Calculated properties

a single Ti adatom on Ag(100) by transition-state theory on PBEsol with r2SCAN+rVV10's prefactor (remark: the same calculation in r2SCAN+rVV10 missed its lab check on barriers; the prefactor is assumed, and may be tenfold off) -> rate per path of exchange with a surface atom (25 °C) 6000 s⁻¹, rate per path of exchange with a surface atom (100 °C) 370000 s⁻¹, rate per path of exchange with a surface atom (250 °C) 4.1e+07 s⁻¹, rate per path of exchange with a surface atom (400 °C) 5.5e+08 s⁻¹